Computed values

Q: What does r2SCAN+U give for tetragonal CoMnAlO4 (#91)?
A: The zz component of the Co electric-field-gradient tensor in its principal axis system is -1.62 ×10²¹ V/m², the electric field gradient asymmetry η at the cobalt nucleus is 0.56, the Co quadrupolar coupling constant C_Q (absolute value) is 16.5 MHz, the highest-frequency Co NQR line is 3.42 MHz, the zz component of the Mn electric-field-gradient tensor in its principal axis system is 0.30 ×10²¹ V/m² and the electric field gradient asymmetry η at the manganese nucleus is 0.55.